DFT results

r2SCAN+rVV10 gives the (110) surface of CaLaAlO4 (space group I4mm) (atoms: as cut) an ionization potential (semilocal DFT) of 7.28 eV and an EA (semi-local DFT) of 3.88 eV.
r2SCAN+rVV10 predicts that the (310) face of ordered Ba0.75Ca0.25ZrO3 (space group I4mm) has an ionization potential (semilocal DFT) of 5.36 eV and an EA (semi-local DFT) of 1.58 eV.
r2SCAN+rVV10 gives the (001) face of ordered inverse spinel Zn2SnO4 (space group P4122) an ionization potential (semilocal DFT) of 6.50 eV and an EA (semi-local DFT) of 4.51 eV. Experiment gives Zn2SnO4 (Fd-3m) an ionisation energy of 7.94 eV and an electron affinity of 4.1 eV.
r2SCAN+rVV10 predicts that the (010) face of Ag1 Mo2 O8 Sb1 (space group C2/m) has an ionization potential (semilocal DFT) of 5.67 eV and an EA (semi-local DFT) of 4.18 eV.
r2SCAN+rVV10 gives the (100) face of Bi1 Cd1 Cs1 Te3 (space group Cmcm) (remark: a learned potential puts a cut that couldn't be used 0.05 J/m² lower) an ionization potential (semilocal DFT) of 5.01 eV and an EA (semi-local DFT) of 3.98 eV.
r2SCAN+rVV10 gives the (0001) face of Ca3 Se4 Sn1 (space group R-3m) an ionization potential (semilocal DFT) of 4.52 eV and an EA (semi-local DFT) of 2.71 eV.
r2SCAN+rVV10 predicts that the (001) face of Hg1 P1 (space group C2/m) has an ionization potential (semilocal DFT) of 4.70 eV and an EA (semi-local DFT) of 4.53 eV.
r2SCAN+rVV10 gives the (100) face of Lu1 O3 Y1 (space group Pnma) (remark: about 0.4 eV more on a face of like energy) an ionization potential (semilocal DFT) of 5.64 eV and an EA (semi-local DFT) of 0.68 eV.
r2SCAN+rVV10 gives the (110) face of Al1 Sb1 (against: water) an ionization potential (semilocal DFT) of 5.06 eV and an EA (semi-local DFT) of 3.62 eV. Experiment gives it an ionisation energy of 5.15 eV (single crystal, (110) face, photoelectric threshold) and an electron affinity of 3.65 eV (single crystal, (110) face, photoelectric threshold minus gap).
r2SCAN meta-GGA predicts that the (110) face of Ge2 Lu2 O7 (space group C2/m) (atoms: as cut) has an ionization potential (semilocal DFT) of 7.32 eV and an EA (semi-local DFT) of 2.82 eV.
r2SCAN+rVV10 predicts that the (010) face of Ca1 O3 Sn2 (space group Pnma) has an ionization potential (semilocal DFT) of 4.97 eV and an EA (semi-local DFT) of 3.29 eV.
r2SCAN+rVV10 gives the (102) face of stannite Cu2ZnSnS4 (against: GaAs) an ionization potential (semilocal DFT) of 5.52 eV and an EA (semi-local DFT) of 5.17 eV. In the lab, Cu2ZnSnS4 (I-4) shows an ionisation energy of 5.28 eV (single crystal, XPS).
r2SCAN+rVV10 gives the (100) surface of Cd3BeS4 (space group Pmn21) an ionization potential (semilocal DFT) of 6.31 eV and an EA (semi-local DFT) of 4.14 eV.
r2SCAN+rVV10 gives the (001) face of Ge1 Li1 Sb1 Se3 (space group P21) an ionization potential (semilocal DFT) of 4.72 eV and an EA (semi-local DFT) of 4.25 eV.
r2SCAN+rVV10 predicts that the (101) face of CaFe2O4-type CaGa2O4 has an ionization potential (semilocal DFT) of 7.69 eV and an EA (semi-local DFT) of 3.59 eV.
r2SCAN+rVV10 gives the (11-1) face of Br8 Hg2 K2 Ni1 (space group C2/m) an ionization potential (semilocal DFT) of 5.77 eV and an EA (semi-local DFT) of 4.55 eV.
r2SCAN+rVV10 gives the (0001) face of Al2 Mg1 Se4 (space group R-3m) an ionization potential (semilocal DFT) of 5.19 eV and an EA (semi-local DFT) of 3.45 eV.
r2SCAN+rVV10 gives the (10-11) face of Ag2 Ca1 Se2 (space group P-3m1) (atoms: as cut) an ionization potential (semilocal DFT) of 4.20 eV and an EA (semi-local DFT) of 3.19 eV.
r2SCAN+rVV10 gives the (110) surface of Al2TeSe2 (space group I41md) an ionization potential (semilocal DFT) of 5.75 eV and an EA (semi-local DFT) of 2.86 eV.
r2SCAN+rVV10 gives the (010) face of O3 Sn2 (space group P21/c) an ionization potential (semilocal DFT) of 6.56 eV and an EA (semi-local DFT) of 4.58 eV.
r2SCAN+rVV10 gives the (001) face of O8 Sn1 Ti3 (space group P2) an ionization potential (semilocal DFT) of 7.51 eV and an EA (semi-local DFT) of 4.65 eV.
r2SCAN+rVV10 gives the (010) face of Bi1 Ca1 O6 Sm1 Sr1 (space group Pc) (remark: about 0.4 eV more on a face of like energy; 4f levels left out) an ionization potential (semilocal DFT) of 6.34 eV and an EA (semi-local DFT) of 3.39 eV.
r2SCAN+rVV10 predicts that the (010) face of ordered Sn0.5Ge0.5O2 (space group Cmmm) (atoms: as cut) has an ionization potential (semilocal DFT) of 7.80 eV and an EA (semi-local DFT) of 5.95 eV.
r2SCAN+U+rVV10 gives the (100) face of spinel Ni2GeO4 (atoms: as cut) an ionization potential (semilocal DFT) of 6.86 eV and an EA (semi-local DFT) of 4.05 eV.